Calculated properties

Task: estimate the HSE result for Mn replacing Ga (Mn_Ga) in monoclinic Ga2O3 (charge 0, spin 2, on the Ga site with 6 O at a mean 2.00 Å, about C1 symmetry, nucleus: O with 3 Ga at 1.84 to 2.03 Å and 1 Mn at 2.21 Å, 2.21 Å from the atom with the most spin) (remark: the sign means little, as η is near 1).
Answer: oxygen-17 quadrupole coupling constant (QCC) 3.05 MHz and η_Q 0.99

Q: What does r²SCAN on HSE06 geometries give for a Hf–vacancy defect pair (Hf_Si–V_O) in alpha-quartz SiO2 (charge +1, spin 1/2, about C1 symmetry, nucleus: O with 2 Si at 1.60 to 1.62 Å, 3.84 Å from the atom with the most spin) (remark: this charge is never the stable one)?
A: The oxygen-17 quadrupole coupling constant (QCC) is -5.12 MHz and the local spin population from Voronoi analysis is 0.004 electrons.